First-principles data

Calculations on Hf3Zr2N4 (No. 12) with DFT-r2SCAN yield an E_f of -1.73 eV per atom. Calculations on Zn2SeS (I-42d) with DFT-r2SCAN yield an E_f of -0.91 eV per atom. Calculations on MgZr3N (No. 221) with DFT-r2SCAN yield an E_f of -0.80 eV per atom. With DFT-r2SCAN, we obtain for Ag7Al (P4/mmm) an E_f of -0.01 eV per atom. With DFT-r2SCAN, we obtain for CaAg10Al2 (C2/m) an E_f of -0.13 eV per atom. With DFT-r2SCAN, we obtain for SrAu3Ge (No. 129) an E_f of -0.56 eV per atom. Calculations on Pr2PtO4 (No. 139) with DFT-r2SCAN yield an E_f of -2.69 eV per atom. With r2SCAN+rVV10, we obtain for La3AlSn3 (No. 12) an E_f of -0.82 eV per atom. Calculations on Y2Ir2Ga (No. 71) with DFT-r2SCAN yield an E_f of -0.94 eV per atom. With r2SCANh, we obtain for Zn11GeMo12O48 (No. 5) (spin polarization neglected) an E_f of -1.94 eV per atom. Calculations on CaAg5In (No. 62) with DFT-r2SCAN yield an E_f of -0.19 eV per atom. Calculations on ScCu4Al (Cmmm) with DFT-r2SCAN yield an E_f of -0.28 eV per atom. Experiment gives ZrZn2 (Fd-3m) a formation enthalpy of -148 kJ/mol (298 K). With DFT-r2SCAN, we obtain for MgCu2-type ZrZn2 an E_f of -0.37 eV per atom. When As4O6 (Fd-3m) is measured, the formation enthalpy is -1313.9 kJ/mol (octahedral, 298 K). With r2SCAN+rVV10, we obtain for cubic As4O6 an E_f of -1.29 eV per atom. With r2SCAN+rVV10, we obtain for Tl2Mg2S5 (No. 164) an E_f of -0.84 eV per atom. With r2SCAN+rVV10, we obtain for CuPSe (No. 62) an E_f of -0.18 eV per atom.